{"formula": "GdLi₂N₃Si", "sg": "C2/m", "case": "(111̄) facet", "xc": "r²SCAN", "ionization energy [eV]": 2.25}
{"formula": "B₃C₃La clathrate", "xc": "HSE06", "calculated least direct gap [eV]": 2.51}
{"formula": "Ba₃O₉Rh₂", "sg": "R3̄c", "case": "ion: Cu, by: interstitial, directions: 1", "xc": "r²SCAN (on a learned potential's structures, which DFT didn't relax again where its forces were small, with any size correction from that potential's own relaxations)", "remark": "here with no correction for the supercell's size", "migration barrier for interstitial Cu along the easiest path [eV]": 2.05}
{"formula": "Ca3SbN", "sg": "Pm-3m", "xc": "r²SCAN+rVV10", "net moment [μB/atom]": 0.00}
{"formula": "GaNb₂O₅", "sg": "P2₁/m", "xc": "r²SCAN", "bulk modulus [GPa]": 53}
{"formula": "Cu₂In₂Sn", "sg": "I4/mmm", "xc": "r²SCAN", "volume [Å³/atom]": 19.4}
{"formula": "As15Te2S16Br15", "sg": "P1", "xc": "HSE06+D3", "calculated band gap with spin-orbit coupling [eV]": 1.87, "density [g/cm³]": 4.31, "energy above competing phases [meV/atom]": 15}
{"formula": "Ba₃Cu₆In₂O₅Sc₂", "sg": "Pmm2", "xc": "r²SCAN", "surface energy of the lowest termination of the easiest face [J/m²]": 0.47, "work function of the lowest termination of the easiest face [eV]": 1.64}